the gas-phase dissociation SnHF⁻ → SnH⁻ + F was studied in ωB97M-V//ωB97X-D3(BJ) (remark: not checked against measurements), where its dissociation energy (T = 0 K) equals 4.96 eV.
the reaction RuH4⁺(g, rearranged) → RuH3(g) + H⁺(g) was studied in ωB97M-V//ωB97X-D3(BJ) (remark: not checked against measurements), where its dissociation energy (T = 0 K) equals 8.54 eV.